First-principles data

Crystal & Space group & Method & Result \\
\hline
HfNbCr & Imma & r2SCAN meta-GGA & C11 204 GPa; C12 85.8 GPa; C13 81.1 GPa; C22 218 GPa; C23 108 GPa; C33 170 GPa \\
Zr5S8 & No. 12 & r2SCAN meta-GGA & Zr–S nearest-neighbor distance 2.53 Å \\
Ba2Pd4InGe3 & P-4m2 & r2SCAN meta-GGA & bare plasma frequency ω_pl 4.10 eV; RMS Fermi velocity 4.61 ×10⁵ m/s; ρ_0 × λ 14.7 ×10⁻¹⁶ Ω m²; minimum unscreened plasma frequency 3.17 eV; maximum plasma energy ħω_p 4.49 eV; resistivity–mean free path product along the best axis 12.1 ×10⁻¹⁶ Ω m² \\
Ca2Mg2Cu3 & No. 12 & r2SCAN meta-GGA & real part of the relative permittivity at 633 nm -12; imaginary part of the dielectric function at 633 nm 7.4 \\
ScZrRuCu & No. 99 & r2SCAN meta-GGA & EFG V_zz (Sc) -0.32 ×10²¹ V/m²; η_Q(Sc) 0.00; Sc quadrupolar coupling magnitude 1.71 MHz; position of the highest-frequency peak in the scandium NQR spectrum 0.367 MHz; EFG V_zz (Zr) 2.02 ×10²¹ V/m²; η_Q(Zr) 0.00 \\
SrLa5Zn6 & No. 65 & r2SCAN meta-GGA & average Sr Bader charge 1.22 e; average La Bader charge 1.13 e; average Zn Bader charge -1.14 e \\
Ac3ScP2N6 & No. 164 & r2SCAN meta-GGA & mean Bader basin volume V_Bader of Sc 8.5 Å³; mean Bader basin volume V_Bader of Ac 22.3 Å³; mean Bader basin volume V_Bader of P 13.7 Å³; mean Bader basin volume V_Bader of N 14.3 Å³ \\
HoPaN2Se & I4mm & r2SCAN meta-GGA & hole eff. mass (ab plane) 0.58 m_0; effective hole mass along the crystallographic c axis 1.1 m_0 \\
TaNiPtCu & No. 119 & r2SCAN meta-GGA & interband part of Im ε(ω) at a photon energy of 0.5 eV 52; interband part of Im ε(ω) at a photon energy of 0.75 eV 37; interband part of Im ε(ω) at a photon energy of 1 eV 35; interband part of Im ε(ω) at a photon energy of 1.25 eV 29; interband part of Im ε(ω) at a photon energy of 1.5 eV 24; interband part of Im ε(ω) at a photon energy of 2 eV 27 \\
La2Ag2Ga3 & No. 12 & r2SCAN meta-GGA & volume per atom 22 Å³/atom \\
Mo2SbSe2 & No. 11 & r2SCAN meta-GGA & ratio of absorption cross-section to particle volume for a small sphere suspended in water at wavelengths of 400 to 700 nm 7.0 μm²/μm³; ratio of absorption cross-section to particle volume for a small sphere suspended in water at wavelengths of 700 to 1350 nm 3.9 μm²/μm³ \\
CePdSi & No. 194 & r2SCAN meta-GGA & calculated VBM–CBM gap 0.0 eV \\